Computed values

compound & space group & case & functional & remark & ¹⁷⁷Hf isotropic hyperfine parameter a_iso [MHz] & ¹⁷⁷Hf anisotropic hyperfine parameter b (A∥ = a + 2b) [MHz] \\
\hline
monoclinic HfO₂ & - & V_Hf-S_O complex, charge -1, spin 1/2, on the O site with 3 Hf at a mean 2.08 Å, about C1 symmetry, nucleus: Hf with 6 O at 1.96 to 2.24 Å and 1 S at 2.77 Å, 2.77 Å from the atom with the most spin & HSE06 & this charge is never the stable one; the isotropic part lacks core polarization & 4.03 & 0.54 \\
ordered Hf₀.₅Zr₀.₅O₂ & No. 7 & Ta_Hf-N_O complex, polar orthorhombic phase, Hf and Zr in alternate (001) planes, charge -1, spin 1/2, on the O site with 2 Hf and 2 Zr at a mean 2.19 Å, about C1 symmetry, nucleus: Hf with 7 O at 2.03 to 2.29 Å, 3.82 Å from the atom with the most spin & HSE06 & hardly checked against measurements for such a metal; the isotropic part lacks core polarization & 3.14 & 0.44 \\